Calculated properties

- InGaZnO4 (R3m) with Si on 6.25% of the In sites (7.7×10²⁰ cm⁻³), crystal with Ga and Zn in separate layers, periodic array of neutral dopants, at the undoped r2SCAN lattice, no spin-orbit coupling: TASK on r2SCAN geometries (remark: the same calculation in HSE06 missed its lab check) computed ΔE_g on doping (host-like band edges) -0.107 eV
- SiI2CH2CHCH2 surface species on a NiSi2(111) slab with silicon termination: rev-vdW-DF2 d_min(C–Si), adsorbate C to surface Si 1.95 Å, shortest Si(adsorbate)–Si(surface) bond length 2.34 Å, longest C–C bond in the adsorbed species 1.57 Å, d(C–Si) in the adsorbate 1.91 Å, d(Si–I) in the adsorbate 2.50 Å
- adatom of aluminum on the Al-terminated (100) facet of ScAl in the CsCl structure, ideal cut, lowest-energy termination: r2SCAN + transition-state theory with r2SCAN vibrations (remark: this method missed its lab check on pure metals' adatoms) base-10 logarithm of the defect diffusion coefficient (cm²/s) at 300 °C -4.8, log10 of the surface mass-transport diffusivity δD (cm³/s) at 100 °C, stoichiometric crystal -27.0, log10 of the surface mass-transport diffusivity δD (cm³/s) at 300 °C, stoichiometric crystal -20.4, log10 of the surface mass-transport diffusivity δD (cm³/s) at 400 °C, stoichiometric crystal -18.7
- isolated neutral Cs–Lu diatomic system, lowest electronic state found, head-on collision, by centre-of-mass energy: scalar-relativistic PBE0 (remark: not checked against measurements) minimum interatomic separation R_min in a collision at 1000 eV 0.744 Å, minimum interatomic separation R_min in a collision at 3000 eV 0.550 Å
- a-In–Ga–Zn–O with cation ratio In:Ga:Zn = 1:1:2, Zn atom (bonded to 4 O; 3.62 Å from the defect) at interstitial H (charge -1; as H on metal; nearest metals Zn at 1.8 Å, In at 1.9 Å, Zn at 2.9 Å, Ga at 3.0 Å and Zn at 3.2 Å): r2SCAN meta-GGA (remark: such values missed their lab check; a learned potential made the glass; usually not the lowest form at this charge) QCC C_Q for Zn-67 27.2 MHz, EFG tensor asymmetry 0.23
- gaseous Ir(OH), name: hydroxoiridium: r2SCAN-D4//ωB97X-D3(BJ) (remark: not checked against measurements) adiabatic ionization energy (AIE) 8.73 eV
- bare tungsten(110), reaction SiMe2(nOct)(NMe2) → SiC11H26N* + CH3* (SiMe2(nOct)(NMe2) = (dimethylamino)dimethyl(octyl)silane), 1.48 nm² cell, gas at 10 Pa: transition-state theory on rev-vdW-DF2//r2SCAN+rVV10 (remark: this method missed its lab check on sticking probabilities; crowded by its periodic images; with estimated vibrations) log10 of the net rate per site in s⁻¹ at 150 °C, ignoring competing reactions 4.0, log10 of the net rate per site in s⁻¹ at 250 °C, ignoring competing reactions 4.2, log10 of the net rate per site in s⁻¹ at 350 °C, ignoring competing reactions 4.1, log10 of the net rate per site in s⁻¹ at 450 °C, ignoring competing reactions 2.6
- amorphous In-Ga-Zn oxide (In:Ga:Zn = 4:2:3), O atom (bonded to 2 In, 1 Ga and 1 Zn; 3.45 Å from the defect) at interstitial H (charge +1; as a hydroxyl; nearest metals Zn at 2.5 Å, Zn at 2.5 Å, In at 2.5 Å, Ga at 2.8 Å and Ga at 2.8 Å): r2SCAN meta-GGA (remark: not checked against measurements; a learned potential made the glass; without the cell's charged background, about 0.2 eV higher per unit of positive charge; with the core hole its sign may differ) initial-state ΔBE(O 1s) vs. the O mean in the defect-free film -0.04 eV, initial-state chemical shift of the O 1s XPS binding energy from the same atom's defect-free value 0.09 eV
- C (Fd-3m, #227), substitutional Mg neighboring substitutional As, in its lowest form at each charge: HSE06 hybrid DFT change in charged-state formation energy at E_F = VBM, q = -1, hydrostatic ΔV/V = -1.5% 876 meV, change in charged-state formation energy at E_F = VBM, q = -1, hydrostatic ΔV/V = +1.5% -860 meV, E_f(ε) − E_f(0) for charge state q = -1 with E_F at the VBM, biaxial strain ε = -2% in the (001) plane, most favorable orientation 1910 meV, E_f(ε) − E_f(0) for charge state q = -1 with E_F at the VBM, biaxial strain ε = +2% in the (001) plane, most favorable orientation -2274 meV, formation enthalpy change of the defect in charge state -1 with uniaxial loading along [110] to -1% strain, preferred orientation, Fermi energy at the valence-band edge 347 meV, formation enthalpy change of the defect in charge state -1 with uniaxial loading along [110] to +1% strain, preferred orientation, Fermi energy at the valence-band edge -675 meV
- Nb2N (P-31m), Mo on Nb's site, rich limits set by the pure elements or spontaneous vacancies, ignoring other compounds: PBEsol on r2SCAN geometries (remark: not checked against measurements) defect formation energy of dissolved Mo, Nb-rich chemical potentials, bulk Mo reference 0.99 eV, defect formation energy of dissolved Mo, N-rich chemical potentials, bulk Mo reference -0.62 eV
- gaseous Ti(NEtMe)2⁻, doublet, anion of: bis(ethylmethylamido)titanium: r2SCAN-D4//ωB97X-D3(BJ) E_elec(S = 3/2) − E_elec(S = 1/2) 0.15 eV
- a-In–Ga–Zn–O with cation ratio In:Ga:Zn = 1:4:1, Ga atom (neighbours O at 1.82, 1.85, 1.86 and 1.89 Å; nearest metal Ga at 3.14 Å; 4.35 Å from the defect) at an O vacancy (charge +1; the missing O was bonded to 1 In and 2 Ga; nearest metals In at 1.2 Å, Ga at 2.6 Å, Ga at 3.1 Å, Ga at 3.3 Å and Zn at 3.4 Å): r2SCAN meta-GGA (remark: not checked against measurements; a learned potential made the glass; this method's Ga and In couplings were 30 to 70% too small in two measured radicals; the isotropic part lacks core polarization; this form is never the stable one in HSE06) ⁶⁹Ga isotropic hyperfine coupling constant 43.9 MHz, ⁶⁹Ga hyperfine tensor eigenvalue closest to zero 40.8 MHz, principal ⁶⁹Ga hyperfine coupling constant of intermediate magnitude 41.3 MHz, principal ⁶⁹Ga HFCC (largest in magnitude) 49.6 MHz
- SiO2(101) (α-cristobalite, 4.9 Si-H/nm²), reaction SiMe3(NMe2) → SiMe3* + NMe2* (opening one of the surface's Si-O bonds; SiMe3(NMe2) = (dimethylamino)trimethylsilane), 1.63 nm² cell: rev-vdW-DF2//r2SCAN+rVV10 (remark: not checked against measurements) reaction energy to the adsorbed products, relative to the separated reactants 0.95 eV
- aqueous half-reaction [MoO(OH)3(H2O)] + H2O + e⁻ ⇌ [Mo(OH)5(H2O)]⁻: ωB97M-V/C-PCM//B3LYP-D4 with no outer waters and a literature proton hydration energy (remark: the same calculation in ωB97M-V/SMD missed its lab check) standard-state reduction potential referenced to SHE -0.90 V
- a-InGaZnO4 cooled at a rate of 3 × 10¹² K/s, 11 O atoms (those within 4 Å of the defect) at an O vacancy (charge +2; the missing O was bonded to 2 In, 1 Ga and 1 Zn; nearest metals In at 2.4 Å, In at 2.5 Å, Zn at 2.5 Å, Ga at 2.9 Å and Ga at 3.4 Å): r2SCAN meta-GGA (remark: not checked against measurements; a learned potential made the glass; without the cell's charged background, about 0.2 eV higher per unit of positive charge) average initial-state O 1s core-level binding energy shift relative to the same atoms in the defect-free structure 0.06 eV
- bare Ge(100), with buckled dimers (p(2×2)), etch step NF3(g) → F (on 1 Ge) + NF2 (on 1 Ge) (NF3 breaking its N-F bond), 1.28 nm² cell: r2SCAN+rVV10 (remark: not checked against measurements) intrinsic activation energy (relative to the adsorbed reactant) 0.15 eV, energy of the transition state relative to the isolated reactants -0.11 eV, activation barrier in the reverse direction 3.14 eV, E_a,overall (largest rise from any state to a later one) 0.15 eV